DFT results

- Cl on O's site in amorphous InGaZnO4, charge +1, as a chloride ion, with Cl bonded to Zn at 2.23 Å, Zn at 2.50 Å, Zn at 2.52 Å: DFT-r2SCAN (remark: a learned potential made the glass) ω_max of the defect (harmonic, host fixed) 269 cm^-1, net Bader charge of that chlorine atom -0.62 e